Simulation summary

| crystal | system | theory | remark | result |
|---|---|---|---|---|
| Ru(0001) (clean surface) | MoCl5 adsorbed on a full inhibitor layer of butanal (bound by butanal → C4H7O* + ½ H2; 3.8 per nm²), surface cell area 1.57 nm² | transition-state theory on optB88-vdW//r²SCAN+rVV10 | not checked against measurements; it binds more strongly between the inhibitors; the adsorbed precursor is ionized, so this holds only at about one per cell; with estimated vibrations | Arrhenius activation energy for molecular desorption (400 °C) 1.22 eV; log10 of the molecular desorption rate constant in s⁻¹ at 250 °C 5.1; log10 of the molecular desorption rate constant in s⁻¹ at 400 °C 7.7; log10 of the molecular desorption rate constant in s⁻¹ at 550 °C 9.4 |
| a-SiO2 (4.1 OH/nm²) | butanal adsorbed, surface cell area 1.45 nm² | transition-state theory on r²SCAN+rVV10 | not checked against measurements; one patch of a glass that a learned potential made; the slab has a lower form | Arrhenius activation energy for molecular desorption (250 °C) 1.08 eV; log10 of the attempt frequency for molecular desorption in s⁻¹ at 250 °C 18.0; log10 of the molecular desorption rate constant in s⁻¹ at 150 °C 5.1; log10 of the molecular desorption rate constant in s⁻¹ at 250 °C 7.6; log10 of the molecular desorption rate constant in s⁻¹ at 350 °C 9.2; log10 of the molecular desorption rate constant in s⁻¹ at 450 °C 10.4 |
| a-Al2O3 (7.2 OH/nm²) | WF6 adsorbed, surface cell area 1.11 nm² | transition-state theory on ωB97M-V//r²SCAN+rVV10 | not checked against measurements; includes a surface proton's move; one patch of a glass that a learned potential made; the slab has a lower form | Arrhenius activation energy for molecular desorption (250 °C) 1.88 eV; log10 of the molecular desorption rate constant in s⁻¹ at 150 °C -3.9; log10 of the molecular desorption rate constant in s⁻¹ at 250 °C 0.4; log10 of the molecular desorption rate constant in s⁻¹ at 350 °C 3.3; log10 of the molecular desorption rate constant in s⁻¹ at 450 °C 5.4 |
| TiN(111) surface with a full O monolayer at bulk-continuation N sites, one in three O present as O-H | WF6 adsorbed, surface cell area 0.93 nm² | transition-state theory on rev-vdW-DF2//r²SCAN+rVV10 | not checked against measurements; crowded by its periodic images; the adsorbed molecule is an ion | Arrhenius activation energy for molecular desorption (250 °C) 0.68 eV; log10 of the molecular desorption rate constant in s⁻¹ at 150 °C 7.3; log10 of the molecular desorption rate constant in s⁻¹ at 250 °C 8.8; log10 of the molecular desorption rate constant in s⁻¹ at 350 °C 9.9; log10 of the molecular desorption rate constant in s⁻¹ at 450 °C 10.6 |